{"compound": "silicon", "system": "Ruᵢ, charge -1, spin 1/2, about D2d symmetry, nucleus: Si with 4 Si at 2.36 Å, 6.09 Å from the atom with the most spin, mean of 8 alike", "method": "HSE06 hybrid DFT", "remark": "the isotropic part lacks core polarization", "isotropic ²⁹Si hyperfine coupling a [MHz]": 4.38, "axial ²⁹Si hyperfine coupling b (A∥ = a + 2b) [MHz]": -0.24}